Computed values

* Ga5Pt2Mg5 in C2/m: DFT (r2SCAN) formation enthalpy -0.5 eV atom⁻¹